crystal  space group  case  experiment  theory  remark  result
trigonal SnHfS<sub>4</sub>  P3m1  (0001) biaxial strain, ε = +1%  -  DFT (PBE)  -  conduction-band effective mass 0.57 m₀
tetragonal GaTiLa<sub>2</sub>O<sub>6</sub>  P4/mmm  under 15 GPa  -  r²SCAN+D3(BJ)-ATM  doubtful  electronic density of states at the Fermi level N(E<sub>F</sub>) 0.272 states/eV per atom; electron spin polarization in an energy window around E<sub>F</sub> 66.05 %
In2GaAlN4  Pm  +5.4% shear strain between [001] and [010]  -  DFT (PBE)  -  ⟨d<sub>NN</sub>⟩ 1.987 angstrom; shortest bond length from N to its first coordination sphere 1.900 angstrom; longest N bond length in the first coordination shell 2.206 angstrom
orthorhombic VTi<sub>2</sub>WS<sub>8</sub>  Cmm2  -  -  DFT-LDA  -  electronic density of states near the Fermi level (within about 0.4 eV) 0.575 states/eV per atom
zinc-blende Si<sub>0.5</sub>Ge<sub>0.5</sub>  -  -  -  DFT (PBE)  doubtful: it includes the strain energy of another functional's geometry  E<sub>form</sub> 0.03 eV/atom
rhombohedral ordered In<sub>0.25</sub>Al<sub>0.75</sub>P<sub>0.5</sub>Sb<sub>0.5</sub>  R3m  -  -  SevenNet-0 (machine-learned potential)  -  stiffness matrix element C44 16.29 GPa; VRH Poisson's ratio 0.328; calculated Vickers hardness (empirical relation) 3.106 GPa; polycrystalline P-wave velocity 4.557 km/s; v<sub>t</sub> (polycrystal) 2.304 km/s; Debye temperature (elastic) 256.8 K
cubic OsSr<sub>2</sub>NaS<sub>6</sub>  Fm-3m  under 3 GPa  -  DFT (PBEsol)  -  electronic density of states near the Fermi level (within about 0.2 eV) 0.804 states/eV per atom
GeTe (germanium telluride)  -  2D slab, strained +0.5% along both in-plane axes  -  DFT (PBEsol)  -  ionization energy 4.13 eV
Fe2CoPd  Amm2  -  -  DFT (PBE)  -  mean atomic volume 12.7 Å^3/atom
rhombohedral ZrTaCN  R3m  constrained to the TaNbCN lattice  -  DFT (PBEsol)  -  electronic density of states near the Fermi level (within about 0.2 eV) 0.279 states/eV per atom; average Fermi velocity 8.121 10⁵ m/s; Drude ħω_p (rms average over x, y and z) 7.096 eV; ab-plane unscreened plasma frequency 7.594 eV; ħω_p,c 5.976 eV; bulk resistivity × MFP, directional mean 8.870 10⁻¹⁶ Ω m²
Re<sub>2</sub>ZrO<sub>8</sub>  -  2D slab  -  DFT (PBEsol)  -  electronic density of states near the Fermi level (within about 0.2 eV) 0.394 states/eV per atom
HfZrSnO6  P3m1  at 10 GPa  -  DFT (PBEsol)  -  calculated lowest direct bandgap 3.088 eV
MgZnO2  Pmn21  +2% biaxial strain in the (001) plane, other dimensions held  -  DFT (PBE)  -  conduction-band effective mass 0.25 m₀
cubic KBr (potassium bromide)  Fm-3m  constrained to the KI lattice  unstrained KBr (rocksalt, Fm-3m): bulk modulus = 14.8 GPa (293 K)  SevenNet-0+D3(BJ) (machine-learned potential)  -  K<sub>0</sub> 5 GPa
monoclinic ScSb<sub>3</sub>Se<sub>3</sub>Te<sub>3</sub>  Cm  -  -  PBE+D3(BJ)  -  ρ 6.008 g cm⁻³; ⟨d<sub>NN</sub>⟩ 2.763 angstrom; lattice constant a 14.03 angstrom; unit-cell edge length b 3.997 angstrom; c-axis length 10.16 angstrom; conventional unit cell angle β 91.92 deg
RuMoCN  P-6m2  -  -  DFT (PBEsol)  -  lattice constant a 2.867 angstrom; c-axis length 11.09 angstrom; ρ 9.383 g cm⁻³; ⟨d<sub>NN</sub>⟩ 2.132 angstrom; shortest bond length from N to its first coordination sphere 2.115 angstrom; longest N bond length in the first coordination shell 2.215 angstrom
tetragonal SnCuO<sub>2</sub>  P4/nmm  -  -  SCAN  doubtful: it includes the strain energy of another functional's geometry  E<sub>form</sub> -1.00 eV/atom
cubic AgKO  F-43m  -  -  DFT (PBE)  -  E<sub>form</sub> -0.36 eV/atom
cubic BaHF (barium hydride fluoride)  F-43m  -  -  PBE0  -  calculated VBM–CBM gap 5.84 eV
hexagonal V<sub>2</sub>ScN<sub>2</sub>Br  P-6m2  +4.5% strain along [1-100], no Poisson relaxation  -  PW91  -  calculated VBM–CBM gap 0.00 eV
Hg3AsSe4I  P63mc  at 3 GPa  -  RPBE  -  harmonic mean of the directional hole effective masses 0.847 m₀
monoclinic Ag<sub>2</sub>Si<sub>2</sub>O<sub>5</sub>  P2  -  -  r2SCAN meta-GGA  doubtful  harmonic mean of the directional hole effective masses 3.385 m₀
TaNbN2  Pmm2  -  -  DFT (PBE)  -  calculated VBM–CBM gap 0.00 eV
tetragonal ordered In<sub>0.25</sub>Ga<sub>0.25</sub>Al<sub>0.5</sub>N  P-42m  under 5 GPa  -  DFT (PBE)  -  lowest zone-center optical phonon frequency (negative if imaginary) 151.6 1/cm
rhombohedral ordered NiS<sub>0.5</sub>Te<sub>0.5</sub>  R3m  (0001) biaxial strain, ε = -3.6%  -  DFT-LDA  -  mean atomic volume 15.9 Å^3/atom
orthorhombic AlCu<sub>9</sub>PtIr  Imm2  -  -  MACE-MPA-0 (machine-learned potential)  -  K<sub>0</sub> 149 GPa
γ-TiAl  P4/mmm  +2% uniaxial strain along [100], other dimensions held  -  EAM (force field)  -  strain energy per atom 4.539 meV per atom; stress along the uniaxial loading direction (positive for tension) 4.152 GPa
orthorhombic Ge<sub>2</sub>BiIn<sub>3</sub>S<sub>8</sub>  C222  -  -  PET-OMat-S (machine-learned potential)  without LO-TO splitting  highest Γ-point phonon frequency 290 1/cm
hexagonal Be (beryllium)  P6<sub>3</sub>/mmc  (0001) plane strained biaxially by +1.6%, remaining dimensions unchanged  -  PET-MAD-S 1.6 (machine-learned potential)  -  strain energy per atom 4.056 meV per atom; average in-plane normal stress (+ tensile, − compressive) 4.995 GPa
ordered GaTe<sub>0.5</sub>Se<sub>0.25</sub>S<sub>0.25</sub>  -  2D slab, strained -1.2% along both in-plane axes  -  HSE06@PBE  -  calculated VBM–CBM gap 2.26 eV
tetragonal SnCsBrI<sub>2</sub>  P4/mmm  constrained to the CsGeBrI<sub>2</sub> lattice  -  r2SCAN meta-GGA  -  ⟨d<sub>NN</sub>⟩ 3.114 angstrom; ⟨d⟩ from the Sn site to its 6 NNs 2.914 angstrom
orthorhombic ordered InP<sub>0.25</sub>As<sub>0.75</sub>  Cmm2  (100) biaxial strain, ε = +3.6%  -  DFT (PBE)  -  lattice constant a 8.496 angstrom; unit-cell edge length b 17.95 angstrom; c-axis length 6.347 angstrom; ρ 4.906 g cm⁻³; ⟨d<sub>NN</sub>⟩ 2.665 angstrom; shortest bond length from As to its first coordination sphere 2.689 angstrom